TiGeRuO6 in P21/c was studied in DFT (r2SCAN), where its largest atomic moment equals 0.89 μB, its magnetisation equals 0.00 T and its lead of parallel spins over the best other order equals -63 meV per magnetic atom.

Y2CoTi2N5 in P-1 was studied in DFT (r2SCAN), where its largest atomic moment equals 1.71 μB and its lead of parallel spins over the best other order equals -9 meV per magnetic atom.

Within r2SCAN+rVV10, Ga2RuO5(O2) in P1 is found to have a largest atomic moment of 0.67 μB, a magnetisation of 0.00 T and a size of the spin polarisation at Fermi level of 0.00 %.

MoSn3As6 in R-3m was studied in r2SCAN+rVV10, where its largest atomic moment equals 1.80 μB, its magnetisation equals 0.00 T, its size of the spin polarisation at Fermi level equals 0.00 % and its lead of parallel spins over the best other order equals -53 meV per magnetic atom.

Within r2SCAN+rVV10, SnMo2O7 in P21/c is found to have a largest atomic moment of 0.06 μB, a magnetisation of 0.01 T and a size of the spin polarisation at Fermi level of 18 %.

Within r2SCAN+rVV10, LaCo2As3 in I4/mmm (remark: the magnetic order is undecided) is found to have a largest atomic moment of 0.94 μB, a magnetisation of 0.00 T, a size of the spin polarisation at Fermi level of 0.00 % and a lead of parallel spins over the best other order of -3 meV per magnetic atom.

Within hybrid DFT (HSE06), CsBeVS3 in Cmcm is found to have a largest atomic moment of 1.78 μB, a magnetisation of 0.00 T and a lead of parallel spins over the best other order of -5 meV per magnetic atom.

Ni3TiO5 in R-3m was studied in r2SCAN+U (remark: the magnetic order is undecided), where its largest atomic moment equals 1.69 μB, its magnetisation equals 0.38 T and its lead of parallel spins over the best other order equals -50 meV per magnetic atom.

Sc2Mg3Co3 in R-3m was studied in DFT (r2SCAN), where its largest atomic moment equals 1.45 μB, its magnetisation equals 0.15 T, its size of the spin polarisation at Fermi level equals 19 % and its lead of parallel spins over the best other order equals 19 meV per magnetic atom.

Within DFT (r2SCAN), Y3Ge in Cmcm is found to have a largest atomic moment of 0.25 μB, a magnetisation of 0.00 T, a size of the spin polarisation at Fermi level of 0.00 % and a lead of parallel spins over the best other order of -23.1 meV per magnetic atom.

Within HSE06+D3, Al2TiS4 in P-4m2 is found to have a largest atomic moment of 1.13 μB and a magnetisation of 0.00 T.

Within r2SCAN+U, BaNiTiO4 in Pmc21 is found to have a largest atomic moment of 1.69 μB, a magnetisation of 0.00 T and a lead of parallel spins over the best other order of -1 meV per magnetic atom.